Calculations on GeSi2O6 (space group C2, No. 5) (+0.8% biaxial strain in the (100) plane) with PBEsol (remark: doubtful) yield a hole effective mass (harmonic mean over directions) of 3.594 m0.
With revTPSS, we obtain for ordered In0.5Ga0.5P (space group P3m1, No. 156) (at 6 GPa) a volume per atom of 21.4 Å3/atom.
Calculations on Pb2SnTiO6 (space group P4/mmm) with PBEsol yield a volume per atom of 12.8 Å3/atom.
Calculations on Pt2Ru2GeSi3 (space group Pm, No. 6) (+1.5% biaxial strain in the (001) plane) with PBE (remark: doubtful) yield an electronic density of states near the Fermi level (within about 0.2 eV) of 0.150 states/eV per atom.